We ran LDA on monoclinic Mo1 O8 W1 Zr1 [Cm] (at 6 GPa) and found that its hole effective mass mh* harmonically averaged over directions is 1.759 m₀.
When hexagonal Al2 Ba1 Ga2 O7 [P63/m] (at 4.5 GPa) is calculated with r²SCAN+rVV10, the hole effective mass mh* harmonically averaged over directions is 2.168 m₀.
When orthorhombic Al1 Nb1 O4 [Cmcm] is calculated with BLYP, the hole effective mass mh* harmonically averaged over directions is 1.422 m₀.
When triclinic C9H4Cl3IO [P-1] (at 3 GPa) is calculated with rVV10, the hole effective mass mh* harmonically averaged over directions is 2.226 m₀.
We ran HISS on tetragonal As2 O1 S2 [P4/nmm] (remark: doubtful: the gap is so narrow that the bands may be inverted) and found that its hole effective mass mh* harmonically averaged over directions is 0.026 m₀.
We ran PBEsol on PbGeSi4N8 [I-4] (+4.5% shear strain between [100] and [001]) (remark: doubtful) and found that its hole effective mass mh* harmonically averaged over directions is 1.371 m₀.
When hexagonal Ca1 H1 P1 Zn1 [P63mc] is calculated with PBEsol, the hole effective mass mh* harmonically averaged over directions is 0.392 m₀.
When AsCl5 [C2/m] (at 1 GPa) is calculated with LDA (remark: doubtful), the hole effective mass mh* harmonically averaged over directions is 3.315 m₀.
We ran PBEsol on rhombohedral Ag1 O3 P1 [R-3] (remark: doubtful) and found that its hole effective mass mh* harmonically averaged over directions is 1.499 m₀.
When monoclinic Ba2 H3 N3 Sr4 [C2/m] (+1.5% biaxial strain in the (010) plane) is calculated with vdW-DF2 (remark: doubtful), the hole effective mass mh* harmonically averaged over directions is 3.319 m₀.
When XeC2O4F2 [C2/m] (at 1.5 GPa) is calculated with rVV10 (remark: doubtful), the hole effective mass mh* harmonically averaged over directions is 3.468 m₀.
When orthorhombic Cd1 Cu2 Si1 Te4 [Ama2] (+2.25% shear strain between [100] and [010]) is calculated with r2SCAN, the hole effective mass mh* harmonically averaged over directions is 0.201 m₀, the strain energy is 0.692 meV/atom and the tangential stress is 0.349 GPa.
We ran LDA on rhombohedral Cs1 H5 Na4 [R-3m] and found that its hole effective mass mh* harmonically averaged over directions is 1.288 m₀.
When rhombohedral Cd5 S6 Se1 Zn2 [R3m] is calculated with LDA, the hole effective mass mh* harmonically averaged over directions is 0.296 m₀.
When trigonal Al3 As6 Ga2 In1 [P3m1] (-1.6% uniaxial strain along [11-20]) is calculated with r2SCAN, the hole effective mass mh* harmonically averaged over directions is 0.268 m₀, the strain energy is 2.213 meV/atom and the σ_uniaxial (tensile > 0) is -1.857 GPa.
We ran rev-vdW-DF2 on hexagonal SrNiO3 and found that its hole effective mass mh* harmonically averaged over directions is 3.371 m₀.
When Ce2HfO6 [P-3m1] (-2% uniaxial strain along [0001]) is calculated with PBEsol, the hole effective mass mh* harmonically averaged over directions is 1.750 m₀, the strain energy is 2.986 meV/atom and the σ_uniaxial (tensile > 0) is -3.765 GPa.
When rhombohedral S2 Sb2 Se1 [R-3m] is calculated with SCAN (remark: doubtful), the hole effective mass mh* harmonically averaged over directions is 0.767 m₀.
When monoclinic Ba2 Bi2 O5 [P21/c] (at 1.5 GPa) is calculated with PBEsol, the hole effective mass mh* harmonically averaged over directions is 1.310 m₀.
When triclinic C14H12N2O4 [P-1] (at 6 GPa) is calculated with r²SCAN+D3(BJ) (remark: doubtful: two programs disagree under rVV10), the hole effective mass mh* harmonically averaged over directions is 4.519 m₀.
We ran r²SCAN+rVV10 on PbSrPBr [R3m] and found that its hole effective mass mh* harmonically averaged over directions is 0.815 m₀.
We ran SCAN on trigonal Ca1 Cu2 Te2 [P-3m1] and found that its hole effective mass mh* harmonically averaged over directions is 0.249 m₀.
We ran r2SCAN on tetragonal P4 Pd1 Si3 [I-42m] (remark: doubtful) and found that its hole effective mass mh* harmonically averaged over directions is 0.280 m₀.
When monoclinic Br3 Cs2 I2 In3 [C2/m] is calculated with LAK, the hole effective mass mh* harmonically averaged over directions is 0.959 m₀.
When triclinic C8H8ClNO6 [P-1] is calculated with r²SCAN+D3(BJ) (remark: doubtful), the hole effective mass mh* harmonically averaged over directions is 4.959 m₀.
When tetragonal C1 O2 [P42/mnm] (at 2 GPa) is calculated with PBEsol+D3(BJ) (remark: doubtful), the hole effective mass mh* harmonically averaged over directions is 2.340 m₀.
We ran BEEF-vdW on tetragonal Ba3 S4 Sn1 [P4/mmm] and found that its hole effective mass mh* harmonically averaged over directions is 0.279 m₀.
We ran PBEsol on T-GdTaO4 and found that its hole effective mass mh* harmonically averaged over directions is 1.973 m₀ and its largest on-site spin moment is 6.883 μ_B.
When rhombohedral Bi2 Ge1 Te4 [R-3m] (+1% biaxial strain in the (10-10) plane) is calculated with LDA, the hole effective mass mh* harmonically averaged over directions is 0.230 m₀.
When rhombohedral C3 I3 P3 [R-3c] (at 3 GPa) is calculated with LDA, the hole effective mass mh* harmonically averaged over directions is 0.660 m₀.
We ran r2SCAN on CuCd2GaS4 [I-42m] (-1.5% uniaxial strain along [001]) and found that its hole effective mass mh* harmonically averaged over directions is 0.710 m₀, its strain energy is 0.674 meV/atom and its σ_uniaxial (tensile > 0) is -0.644 GPa.
We ran rVV10 on tetragonal CH4N2Se [P-421m] (remark: doubtful) and found that its hole effective mass mh* harmonically averaged over directions is 1.987 m₀.